Computed values

* RaFeAtO6 (space group P312, #149): r²SCAN+U formation enthalpy -1.39 eV per atom
* NiPd5Se8 (space group F-43m): r2SCAN meta-GGA interband contribution to ε_2 at 3 eV 10, interband contribution to ε_2 at 5 eV 4.3
* V5FeRu4 (space group P4/mmm, #123): r2SCAN meta-GGA Fe local moment -2.35 Bohr magnetons
* K2Na2LiReO6 (space group C2/m, #12): r2SCAN meta-GGA energy above the hull (EAH) 59 meV/atom, cohesive energy (E_coh) 4.39 eV per atom, ρ 4.32 g/cm3, DFT+SOC formation energy -1.879 eV per atom
* Sc2TiNi4Si4 (space group Immm): r2SCAN meta-GGA total magnetic moment per atom 0.00 μ_B/atom
* YBi(AsO4)2 (space group I-4m2, #119): r2SCAN meta-GGA effective mass of electrons in the (001) plane 0.46 m0, electron effective mass along c 1.6 m0
* Lu2CrH6 (space group Fm-3m, #225): r2SCAN meta-GGA per-atom electron population of the occupied Lu(5d) states 2.0, band center ε_5d − E_VBM of occupied Lu states -3.74 eV, per-atom electron population of the occupied Lu(4f) states 14, band center ε_4f − E_VBM of occupied Lu states -4.62 eV, per-atom electron population of the occupied Cr(3d) states 5.7, band center ε_3d − E_VBM of occupied Cr states -0.93 eV
* WMo2Te4S2 (space group P3m1, #156): r²SCAN+rVV10 density of electronic states at ε_F 0.059 per eV per atom
* Mg2NiRh (space group Fm-3m): r2SCAN meta-GGA V/N 14.2 Å^3/atom
* Cs4Ag2SbP (space group Amm2, #38): HSE06 hybrid DFT calculated bandgap energy 1.67 eV
* BaNiH6 (space group R-3m, #166): r²SCAN+SOC valence-band spin-orbit splitting Δ_SO 0.099 eV, spin-splitting energy ΔE (VB) 0.00 meV, valence-band linear Rashba/Dresselhaus spin-splitting coefficient 0.00 eV Å, conduction-band spin splitting Δ_c 0.00 meV, conduction-band spin-splitting coefficient α 0.00 eV Å
* Sr2CoRuO6 (space group C2/m, #12): r²SCAN+U electric field gradient V_zz at Sr -1.97 ×10²¹ V/m², Sr-site field-gradient asymmetry parameter 0.71, Sr NQCC (absolute value) 14.5 MHz, frequency of the uppermost Sr NQR line 2.32 MHz, electric field gradient V_zz at Co 11.9 ×10²¹ V/m², Co-site field-gradient asymmetry parameter 0.08
* TlYI4 (space group C2/m, #12): r²SCAN+rVV10 m_e* 0.85 m0
* FeSnF6·6H2O (space group R-3, #148): r²SCAN+U+rVV10 formation enthalpy -1.59 eV per atom
* La2RhGe3 (space group P6/mmm, #191): r2SCAN meta-GGA electric field gradient V_zz at Rh 11.4 ×10²¹ V/m², Rh-site field-gradient asymmetry parameter 0.00, electric field gradient V_zz at Ge 7.39 ×10²¹ V/m², Ge-site field-gradient asymmetry parameter 0.07, Ge NQCC (absolute value) 35.0 MHz, frequency of the uppermost Ge NQR line 5.83 MHz
* C26H14Cl2N2O4 (space group P-1, #2): r²SCAN+rVV10 m_e* (DOS) 5.1 m0, effective density of states for electrons at T = 300 K 2.9e+20 cm⁻³, energy separation to the next conduction band 0.49 eV, m_h* 3.3 m0, DOS effective mass m*_DOS (holes) 3.4 m0, effective valence band density of states (300 K) 1.6e+20 cm⁻³
* Zr6Ir7Al16 (space group Fm-3m, #225): r2SCAN meta-GGA formation enthalpy -0.94 eV per atom
* Sc4MgPtCu2 (space group R-3m): r2SCAN meta-GGA V/N 18.5 Å^3/atom
* Na2PdTeO6 (space group P-31c, #163): r²SCAN+SOC spin-splitting energy ΔE (VB) 0.00 meV, valence-band linear Rashba/Dresselhaus spin-splitting coefficient 0.00 eV Å, conduction-band spin splitting Δ_c 0.00 meV, conduction-band spin-splitting coefficient α 0.00 eV Å
* ZnMnIn2Br6 (space group P1): r²SCAN+U+rVV10 total magnetic moment per atom 0.00 μ_B/atom
* Ba2MgCl6 (space group P21/c, #14): r²SCAN+rVV10 m_e* 1.90 m0
* Ba2CuO4 (space group I4/mmm): r2SCAN meta-GGA reflectivity at 450 nm 41 %, reflectivity at 550 nm 38 %, reflectivity at 633 nm 42 %, reflectivity at 650 nm 43 %
* YSc5Mg4 (space group P4/mmm, #123): r2SCAN meta-GGA density of electronic states at ε_F 0.96 per eV per atom
* La2C2F (space group C2/c, #15): r2SCAN meta-GGA V/N 19.2 Å^3/atom
* Ru(SO4)2 (space group C2/m): r²SCAN+rVV10 elastic stiffness C44 10.7 GPa, elastic stiffness C55 22.8 GPa, elastic stiffness C66 9.3 GPa, elastic stiffness C15 -5.2 GPa, elastic stiffness C25 -2.6 GPa, elastic stiffness C35 -15.2 GPa
* B6H10 (space group Cmc21, #36): r²SCAN+rVV10 formation enthalpy -0.03 eV per atom
* Tl2MnAuBr6 (space group P1, #1): r²SCAN+U+rVV10 calculated minimum direct energy gap 0.33 eV, bandgap calculated with spin–orbit coupling (SOC) 0.14 eV
* KCuAu2S2 (space group C2/m, #12): r²SCAN+rVV10 V/N 24.1 Å^3/atom
* In3GaN4 (space group Cm, #8): r²SCAN+SOC spin-splitting energy ΔE (VB) 0.00 meV, valence-band linear Rashba/Dresselhaus spin-splitting coefficient 0.06 eV Å, conduction-band spin splitting Δ_c 0.00 meV, conduction-band spin-splitting coefficient α 0.08 eV Å
* La6Sn2Ge (space group Amm2, #38): r2SCAN meta-GGA worst-axis ρ_0λ 37.7 ×10⁻¹⁶ Ω m², spin polarization P of the electric current 0.0 %
* Ca5As4P4 (space group C2/m, #12): r2SCAN meta-GGA distance between nearest phosphorus atoms 2.15 Å, nearest-neighbour As–P distance 2.29 Å, nearest-neighbour Ca–As distance 2.95 Å, nearest-neighbour Ca–P distance 2.95 Å
* NbO(AsO4) (space group Pna21, #33): r²SCAN+SOC spin-splitting energy ΔE (VB) 0.00 meV, conduction-band spin splitting Δ_c 3 meV